Computed values

Within r2SCAN meta-GGA, a vacancy of Zr in amorphous ZrB2 (mean over sites) (remark: not checked against measurements; a learned potential made the glass; sites were chosen for an easy hop of the host's atom) is found to have an Em (adjacent Zr atom into the vacancy) of 1.30 eV.